Computed values

Q: What does r²SCAN give for a Ga atom (bonded to 4 O; 3.60 Å from the defect) at interstitial H (charge -1; as H on metal; nearest metals Ga at 1.6 Å, Zn at 2.7 Å, Ga at 3.1 Å, Ga at 3.2 Å and Zn at 3.3 Å) in amorphous In-Ga-Zn oxide (In:Ga:Zn = 1:4:1) (remark: not checked against measurements; a learned potential made the glass; usually not the lowest form at this charge; without the cell's charged background, about 0.2 eV higher per unit of positive charge; with the core hole its sign may differ)?
A: The initial-state Ga 1s binding-energy shift (relative to its element's mean in the defect-free film) is -0.02 eV and the initial-state Ga 1s binding-energy shift (relative to the same atom without the defect) is 0.02 eV.

Task: estimate the PBEsol ΔSCF on r2SCAN+rVV10 geometries result for a C atom (bonded to 3 H and C; one of 2 alike) of intact adsorbed AlMe2(OiPr) on unpassivated germanium (100) in the p(2×2) tilted-dimer structure (adsorbed at an areal density of 0.78/nm²) (remark: not checked against measurements).
Answer: core-level C 1s binding-energy shift (relative to C bonded to 3 H and C in gaseous AlMe2(OiPr)) -0.92 eV

Q: What does PBE0-D3(BJ)/SMD//B3LYP-D4 give for B–O bond scission by HF(aq) in the B(OH)2-OSi(OH)3 cluster model of borosilicate glass (no additional explicit waters, 1 M etchant, associative pathway) (remark: this method missed its lab check; in ωB97M-V/SMD it lies below a neighboring minimum, so is no barrier from that side)?
A: The Gibbs energy of the first transition state relative to the separated reactants (B-F forms and H transfer, 25 °C) is 66.8 kJ/mol.

Task: estimate the rev-vdW-DF2 result for subsurface O interstitial in Rh(100) (5.2 O/nm² adlayer (3 per cell), weakest-bound atom placed in its most stable position 2.15 to 4.3 Å beneath the surface, all others adsorbed) (remark: metastable, as a structure with another adatom moved lies lower).
Answer: vibrational frequency of O in the fixed host (lowest of three modes) 296 cm⁻¹, vibrational frequency of O in the fixed host (middle of three modes) 298 cm⁻¹ and vibrational frequency of O in the fixed host (highest of three modes) 543 cm⁻¹

Q: What does r2SCAN+rVV10 give for γ-InSe (R3m) with P on 6.25% of the Se sites (1.1×10²¹ cm⁻³) (bulk layered crystal, periodic array of neutral dopants, site beside 3 In (in its layer's lower half, along z), at the undoped r2SCAN+rVV10 lattice, a competing form, moved to the site beside 3 In (in its layer's upper half, along z), site symmetry 3m) (remark: not checked against measurements)?
A: The energy relative to the preferred form with site symmetry 3m is 0.01 eV, the mean nearest-neighbor distance of P is 2.506 Å and the displacement of P from the lattice site is 0.03 Å.

Q: What does r2SCAN ΔSCF on r2SCAN+rVV10 geometries give for a surface O atom (bonded to Sn, and to Sn of the adsorbate; 0.1 Å above the adsorbate-free surface's top heavy atom) beside the adsorbed product of the step O-H* + O-Sn(NMe2)3* → (O)2Sn(NMe2)2* + HNMe2 (earlier: Sn(NMe2)4 binds at O-H and loses NMe2 as HNMe2) on hydroxylated rutile SnO2(110), 4.7 OH_t and 4.7 OH_b per nm² (adsorbed at an areal density of 0.78/nm²) (remark: its lab check passed, but had no case like this; the product may have lower forms)?
A: The core-level O 1s binding energy (from the vacuum level of the adsorbate-free surface, calibrated to one measured line) is 535.55 eV, the core-level O 1s binding-energy shift (relative to the substrate's own line) is -0.46 eV, the initial-state part of the O 1s shift (relative to the substrate's own line) is -0.55 eV and the final-state (screening) part of the O 1s shift (relative to the substrate's own line) is 0.09 eV.

Q: What does rev-vdW-DF2 give for an adlayer of Cp on Si/Ti-terminated C54-TiSi2(131) (axes a < b < c) (simulation cell of 1.84 nm² in the surface plane)?
A: The work function (2.2 per nm²) is 4.15 eV, the mean Bader charge per adsorbate (2.2 per nm²) is -0.50 e, the work function (2.7 per nm²) is 4.21 eV, the mean Bader charge per adsorbate (2.7 per nm²) is -0.51 e, the work function (3.3 per nm²) is 4.14 eV and the mean Bader charge per adsorbate (3.3 per nm²) is -0.54 e.

Q: What does HSE06-D3(BJ)//r2SCAN+rVV10 give for the reaction In(OiPr)2* + F* + iPrOH(g) → In(OiPr)3* + HF(g) at a top In atom (originally bonded to 6 F) on (01-12) InF3 (lateral cell area of 1.17 nm²) (remark: not checked against measurements; a state may be metastable)?
A: The reaction energy of the ligand's uptake is 0.59 eV.

Task: estimate the rev-vdW-DF2 result for the reaction SiH3N(CH3)2* → N(CH3)2* + SiH3* on Co/Si-terminated CoSi(100) precovered with 3.4 CO per nm² (1.17 nm² cell) (remark: this method missed its lab check on clean surfaces' barriers; only an estimate, as no saddle converged).
Answer: energy of the transition state relative to the gas-phase reactant -1.03 eV

Q: What does TASK give for near-interfacial V_O defect with one N atom added, a-HfO2 on a-InGaZn4O7 (d_int = 1.0 Å (in a-HfO2, from interface #1)) (remark: one site in one model; shallow levels aren't counted; includes a wider rearrangement of the stack; a more oxidized form may be more stable)?
A: The stable charge with the Fermi level at the VBM of amorphous InGaZn4O7 is 5 e.

Q: What does LAK on r2SCAN geometries give for a Zn atom (bonded to 4 O; 3.12 Å from the defect) at interstitial H (charge -1; as a hydroxyl; nearest metals In at 2.3 Å, Ga at 2.5 Å, Ga at 2.6 Å, Ga at 2.7 Å and Zn at 3.0 Å) in amorphous oxide with a metal composition of In:Ga:Zn = 2:3:1 (remark: such values missed their lab check; a learned potential made the glass; metals trap two of the electrons, and in HSE06 such forms are almost never as stable as charge +1; includes a lasting rearrangement of the glass)?
A: The quadrupole coupling C_Q of ⁶⁷Zn is -24.5 MHz.

Q: What does HSE06 give for an Ag-on-Al substitution (AgAl) in aluminum nitride (charge +1, spin 3/2, about C3v symmetry, nucleus: N with 3 Al at 1.89 Å and 1 Ag at 2.13 Å, 2.13 Å from the atom with the most spin)?
A: The net p spin on the atom (in its PAW sphere) is 0.314 electrons.

Q: What does r2SCAN+rVV10 give for the reaction H(g) + CH3* → CH4(g) (abstraction by a radical) at a surface C atom on otherwise hydrogen-terminated diamond(111) (neighbouring C capped by H, 0.88 nm² simulation cell)?
A: The Bader charge of the reacting H atom at the transition state is -0.10 e.

Task: estimate the binary-encounter-Bethe (BEB) theory on G0W0 levels//ωB97X-D3(BJ) result for gaseous TeBr4 (name: tellurium tetrabromide) (remark: this method missed its lab check).
Answer: peak total electron-impact ionization cross section 22.5 Å²

Task: estimate the rev-vdW-DF2//r2SCAN+rVV10 result for the etch step (*O)SiF3 + Cl(g) → *O• + SiClF3(g) (Cl• breaking the last Si-O back bond, from the Si side; once the site has reacted with 2 HF) on amorphous SiO2 with 4.1 F per nm² (at a site where one Si atom starts bonded to F at 1.56, F at 1.57, F at 1.57, O at 1.60 Å, 1.45 nm² cell) (remark: not checked against measurements; one patch of a glass that a learned potential made; one site of one small amorphous model; the surface is metastable, as it has a lower form; without the halogen atom's spin-orbit coupling).
Answer: adsorption energy before reaction (negative if bound) -0.28 eV, reaction energy (from the separated reactants to the separated products) 1.36 eV and reaction energy (from the separated reactants to the adsorbed products, before desorption) 0.93 eV

Task: estimate the PBEsol ΔSCF on r2SCAN+rVV10 geometries result for a surface Zn atom (bonded to O and 2 F, and to N of the adsorbate; 0.2 Å below the adsorbate-free surface's top heavy atom) beside intact adsorbed SiMe2(NMe2)2 on fluorinated wurtzite-phase ZnO(10-10) carrying 11.9 F/nm² (adsorbed at an areal density of 0.75/nm²) (remark: its lab check passed, but had no case like this; the surface is metastable, as it has a lower form; its calibration, in a metal, may not carry over; a bond of the surface opens).
Answer: core-level Zn 2p3/2 binding energy (from the vacuum level of the adsorbate-free surface, calibrated to one measured line) 1027.62 eV

Q: What does r2SCAN ΔSCF on r2SCAN+rVV10 geometries give for a surface O atom (bonded to 2 Zr, and to Co of the adsorbate; level with the adsorbate-free surface's top heavy atom) beside reacted dicobalt hexacarbonyl tert-butylacetylene (rearranged) on clean monoclinic ZrO2(-111) slab (adsorbed at an areal density of 0.75/nm²) (remark: its lab check passed, but had no case like this; other products may be lower)?
A: The core-level O 1s binding energy (from the vacuum level of the adsorbate-free surface, calibrated to one measured line) is 534.77 eV, the core-level O 1s binding-energy shift (relative to the substrate's own line) is -0.38 eV, the initial-state part of the O 1s shift (relative to the substrate's own line) is -0.26 eV and the final-state (screening) part of the O 1s shift (relative to the substrate's own line) is -0.12 eV.

Task: estimate the r²SCAN result for a Si-on-Ga substitution complexed with a Si-on-Ga substitution (SiGa–SiGa) in gallium(III) phosphide (charge +1, C2v symmetry, local vibrational mode: the 5th highest of 6) (remark: a nearby empty level may soften the modes too much; may lie within the host's longitudinal optical band).
Answer: harmonic wavenumber 406 cm-1

Task: estimate the r²SCAN result for an O atom (bonded to 1 In, 1 Ga and 1 Zn; 3.14 Å from the defect) at an O vacancy holding two H (charge +2; as one H on metal and a hydroxyl; the missing O was bonded to 2 In and 1 Ga; nearest metals Ga at 1.8 Å, In at 2.3 Å, In at 2.4 Å, Zn at 3.4 Å and Zn at 3.7 Å) in amorphous oxide with a metal composition of In:Ga:Zn = 5:1:6 (remark: such values missed their lab check; a learned potential made the glass).
Answer: quadrupole coupling C_Q of ¹⁷O 4.27 MHz and field-gradient asymmetry η 0.79

Q: What does HISS give for the •Ge≡Ge3 defect near the GeO2/Ge(001) interface (1.5 Å into the Ge from interface 2, total charge 0, reaction: Ge-H + H2O → Ge-OH + H2) (remark: one path at one site in one model; the products have a lower arrangement; not checked against measurements)?
A: The reverse barrier is 1.76 eV and the reaction energy (final less initial state) is 0.41 eV.

Task: estimate the ωB97M-V//ωB97X-D3(BJ) result for the gas-phase ligand-exchange reaction Hf(C2H5)Cl3 + Zn(C2H5)2 → Hf(C2H5)2Cl2 + Zn(C2H5)Cl (remark: not checked against measurements).
Answer: reaction enthalpy at 298 K 34.7 kJ/mol, Gibbs energy of reaction at 100 °C and 1 bar 35.5 kJ/mol, Gibbs energy of reaction at 200 °C and 1 bar 35.7 kJ/mol, Gibbs energy of reaction at 300 °C and 1 bar 35.9 kJ/mol and Gibbs energy of reaction at 400 °C and 1 bar 36.1 kJ/mol

Task: estimate the r2SCAN+rVV10 result for a Zn adatom on Fe(100) (remark: this method missed its lab check on metal adatoms).
Answer: adsorption energy from the free atom (negative if bound) -1.579 eV

Q: What does HSE06 give for an As-on-O substitution (AsO) in trigonal yttrium oxyfluoride?
A: The distance from the As atom to its nearest neighbour, O (charge +1) is 1.96 Å, the displacement of the As atom from the lattice site (charge +1) is 0.38 Å, the distance from the As atom to its nearest neighbour, Y (charge 0) is 2.58 Å, the displacement of the As atom from the lattice site (charge 0) is 0.44 Å, the distance from the As atom to its nearest neighbour, Y (charge -1) is 2.55 Å and the displacement of the As atom from the lattice site (charge -1) is 0.57 Å.

Task: estimate the HSE06+D3(BJ)//r2SCAN+rVV10 result for Pd_4 on bare Si(100)-p(2×2) featuring buckled surface dimers, no passivation (putative global minimum, unreacted with the surface) (remark: the same calculation in r2SCAN+rVV10 missed its lab check; an atom lies within the surface; includes the cost of raising sunken adatoms to the surface; the intact adatom is only metastable; rests on an intact structure that is metastable against reacting with the surface; the flat form isn't level).
Answer: binding energy per atom against isolated adatoms (positive if bound) 0.10 eV